First-principles data

Task: estimate the TASK result for Sr₂AgCuSe₄ (C2/m).
Answer: calculated E_gap 0.16 eV

Q: What does DFT-LDA give for Ta₂Ru₃ (Fmmm)?
A: The mean atomic volume is 15.1 A^3/atom.

Task: estimate the DFT-LDA result for In₂Al₄P₅As (P3m1).
Answer: mean atomic volume 22.0 A^3/atom

Task: estimate the r²SCAN+D4 result for MgZnCd₂Te₄ (Pm).
Answer: CBM effective mass 0.13 mₑ

Q: What does DFT (PBEsol) give for EuPtAgGe2 (I-4m2) (remark: not the ground state)?
A: The min. optical phonon freq. at Γ (imag. as negative) is 41.64 cm-1.

Task: estimate the PET-OMat-S (machine-learned potential) result for Fe₂SnSi₃ (I4mm).
Answer: E_form -0.15 eV per atom

Task: estimate the PET-MAD-S 1.6+D3(BJ) (machine-learned potential) result for LaH₂I (R3̄m).
Answer: min. optical phonon freq. at Γ (imag. as negative) 35.68 cm-1

Task: estimate the DFT (PBEsol) result for Ge₆S₂SeTe₃ (C2/m).
Answer: bulk modulus B 62 GPa